First-principles data

At the r²SCAN on HSE06 geometries level, N on Si's site next to Zn on Si's site in diamond cubic Si [Fd-3m] (charge 0, spin 1/2, about Cs symmetry, nucleus: Si with 4 Si at 2.36 to 2.37 Å, 3.85 Å from the atom with the most spin, mean of 2 alike) shows a N↑ − N↓ in the atom's Voronoi cell of 0.018 electrons.